With DFT-r2SCAN, we obtain for trigonal AlB2N3 (P3m1) (+1% biaxial strain in the (11-20) plane) (remark: without LO-TO splitting) a highest zone-center phonon of 1152 cm⁻¹.

With DFT-r2SCAN, we obtain for Hf3Zn2In (P4/mmm) (remark: without LO-TO splitting) a highest zone-center phonon of 185 cm⁻¹.

Calculations on monoclinic Cs2Te5 (C2/m) with DFT-PBEsol (remark: without LO-TO splitting) yield a highest zone-center phonon of 150 cm⁻¹.

With DFT-HSE06, we obtain for Ag2ZnSiSSe3 (Cm) (-2.4% biaxial strain in the (100) plane) (remark: without LO-TO splitting) a highest zone-center phonon of 492 cm⁻¹.

With HSE06+D3(BJ), we obtain for Zn6Te5S (Cm) (+2% biaxial strain in the (001) plane, other dimensions held) (remark: without LO-TO splitting) a highest zone-center phonon of 275 cm⁻¹.

Calculations on Tl3AsSe3 (R3m) with DFT-r2SCAN (remark: without LO-TO splitting) yield a highest zone-center phonon of 243 cm⁻¹.

Calculations on cubic N2Si (Pa-3) (+2% uniaxial strain along [111]) with DFT (LDA) (remark: without LO-TO splitting) yield a highest zone-center phonon of 1034 cm⁻¹.

Calculations on CdPd2Cu (Fm-3m) with MACE-MPA-0 (machine-learned potential) (remark: without LO-TO splitting) yield a highest zone-center phonon of 173 cm⁻¹.